formula	space group	method	result
Ni₃TeSe	P2₁/m, No. 11	r2SCAN	mean Ni Bader volume 11.6 Å³; mean Te Bader volume 25.1 Å³; mean Se Bader volume 19.9 Å³
Y₂Bi	Pnma, No. 62	r²SCAN+rVV10	mean Y Bader volume 22.4 Å³; mean Bi Bader volume 43.9 Å³
Sr3Fe2O5	Immm	r²SCAN+U	mean Sr Bader volume 16.2 Å³; mean Fe Bader volume 12.7 Å³; mean O Bader volume 14.3 Å³
Ni₂HfSb	P6₃/mmc, No. 194	r2SCAN	mean Ni Bader volume 13.9 Å³; mean Hf Bader volume 13.7 Å³; mean Sb Bader volume 20.9 Å³
Ca₂IrZn₆	P3̄m1, No. 164	r2SCAN	mean Ca Bader volume 13.4 Å³; mean Ir Bader volume 27.0 Å³; mean Zn Bader volume 17.6 Å³
C₁₃H₂₀BrNO₄	P1̄, No. 2	r²SCAN+rVV10	mean C Bader volume 8.0 Å³; mean H Bader volume 6.3 Å³; mean O Bader volume 15.4 Å³; mean N Bader volume 10.4 Å³; mean Br Bader volume 36.2 Å³
HfTa₂Ru₃	Cmmm, No. 65	r2SCAN	mean Hf Bader volume 12.4 Å³; mean Ta Bader volume 13.8 Å³; mean Ru Bader volume 18.8 Å³
Y₂Ru₃PtSi₄	P4̄m2, No. 115	r2SCAN	mean Y Bader volume 14.7 Å³; mean Ru Bader volume 19.3 Å³; mean Pt Bader volume 22.6 Å³; mean Si Bader volume 13.9 Å³
Rb₂USb₂S₆	C2/m, No. 12	r²SCAN+rVV10	mean Rb Bader volume 28.6 Å³; mean U Bader volume 19.9 Å³; mean Sb Bader volume 20.5 Å³; mean S Bader volume 32.0 Å³
RbPbNbS₄	P2₁/m, No. 11	r²SCAN+rVV10	mean Rb Bader volume 28.5 Å³; mean Pb Bader volume 24.6 Å³; mean Nb Bader volume 14.0 Å³; mean S Bader volume 34.0 Å³
YMgNi	Pmma, No. 51	r2SCAN	mean Y Bader volume 17.9 Å³; mean Mg Bader volume 11.1 Å³; mean Ni Bader volume 32.2 Å³
LaYRu	I4mm, No. 107	r²SCAN+rVV10	mean La Bader volume 27.9 Å³; mean Y Bader volume 23.7 Å³; mean Ru Bader volume 29.0 Å³